Simulation summary

compound	space group	method	result
BaTeS2O8	C2/m	r2SCAN shifted to the HSE06 gap	principal refractive index at 589 nm (axis inclined 24° to c) 1.74; index of refraction for b-polarized light (589 nm) 1.92; index of refraction at 589 nm along a principal axis tilted 54° from a 1.92
Cs2SBr4	I4/mmm, No. 139	r2SCAN+rVV10 shifted to the HSE06 gap	refractive index for 589 nm light polarised normal to the c axis 2.24; refractive index nc at 589 nm 1.64
LiMg2ReN4	Pmn21	r2SCAN shifted to the HSE06 gap	refractive index na at 589 nm 2.35; index of refraction for b-polarized light (589 nm) 2.36; refractive index nc at 589 nm 2.36
Mn4SnH2Si4B2O18	P-1, No. 2	r2SCAN+U shifted to the HSE06 gap	principal refractive index at 589 nm (axis inclined 45° to c) 1.69; index of refraction at 589 nm along a principal axis tilted 3° from a 1.70; RI at 589 nm (vibration direction 34° from b) 1.70